DFT results

Compound & Symmetry & System & Theory & Distance between the Rh-Rh neighbours that the load stretches most (at 0% shear strain) [Å] & Distance between the Rh-Rh neighbours that the load stretches most (at 1.4% shear strain) [Å] & Distance between the Rh-Rh neighbours that the load stretches most (at 3.5% shear strain) [Å] & Distance between the Rh-Rh neighbours that the load stretches most (at 7% shear strain) [Å] & Distance between the Rh-Rh neighbours that the load stretches most (at 10.5% shear strain) [Å] & Distance between the Rh-Rh neighbours that the load stretches most (at 12.2% shear strain) [Å] \\
\hline
Rh$_{2}$Si & Pnma, #62 & Co$_{2}$Si prototype, b < a < c setting, pure shear stress on (010) along [001], other strains free to relax & r2SCAN & 2.801 & 2.818 & 2.849 & 2.907 & 2.975 & 3.018 \\